Calculated properties

Compound; System; Method; Remark; Result
MeSO3H adsorbed on α-cristobalite SiO2(101) with 4.9 single silanols per nm²; coverage 0.61 per nm², intact; r2SCAN+rVV10; -; "shortest H-bond donated by the adsorbate (O–H···O, H···acceptor distance) 1.61 angstrom; largest Δr(S–O) upon adsorption -0.049 angstrom; largest Δr(O–H) upon adsorption 0.036 angstrom"
NO adsorbed on β-Si3N4(0001) with 6.0 NH2 and 6.0 NH per nm²; coverage 0.67 per nm², intact; r2SCAN+rVV10; -; "N-H(surf)···N hydrogen bond length (shortest, H···N) 2.31 angstrom; largest Δr(N–O) upon adsorption 0.012 angstrom"
VOCl₃ adsorbate on a hydroxylated α-Al₂O₃(0001) surface with a bridging OH coverage of 15.3 per nm²; intact molecule, surface coverage 0.73 nm^-2; r2SCAN+rVV10; -; "O-H(surf)···O hydrogen bond length (shortest, H···O) 2.09 angstrom; largest Δr(V–Cl) upon adsorption 0.012 angstrom; largest Δr(V–O) upon adsorption 0.006 angstrom"
SiH(NMe2)3 adsorbed on Si(100)-(2×1), with one OH and one H on each dimer, and every OH on the same side of the row; intact molecule, surface coverage 0.85 nm^-2; r2SCAN+rVV10; -; "min. d(H···N), H-bond with surface O-H as the donor 1.67 angstrom; largest Δr(Si–N) upon adsorption 0.045 angstrom; largest Δr(C–N) upon adsorption 0.025 angstrom"
CF₃COOH adsorbate on a hydroxylated TiO₂(001) anatase surface with a terminal OH coverage of 4.7 per nm²; intact molecule, surface coverage 0.78 nm^-2; r2SCAN+rVV10; the real surface's reconstruction is left out; "shortest H-bond donated by the adsorbate (O–H···O, H···acceptor distance) 1.49 angstrom; largest Δr(O–H) upon adsorption 0.065 angstrom; largest Δr(C–O) upon adsorption -0.049 angstrom; largest Δr(C–F) upon adsorption -0.003 angstrom"
WF6 adsorbed on TiN(111), with a full layer of O in the places of the next N, and H on one O in three; coverage 1.08 per nm², intact; r2SCAN+rVV10; an idealized termination; "min. d(H···F), H-bond with surface O-H as the donor 1.84 angstrom; largest Δr(W–F) upon adsorption 0.057 angstrom"